amorphous InGaZnO4 (cooled at 3 K/ps), In atom (bonded to 6 O; 3.93 Å from the defect) at an O vacancy holding one H (charge +1; as H on metal; the missing O was bonded to 3 In; nearest metals In at 1.9 Å, In at 2.2 Å, In at 2.3 Å, Ga at 2.9 Å and Ga at 3.5 Å) | LAK on r2SCAN geometries (remark: such values missed their lab check, which had only other elements; a learned potential made the glass) | quadrupole coupling C_Q of ¹¹⁵In: -134 MHz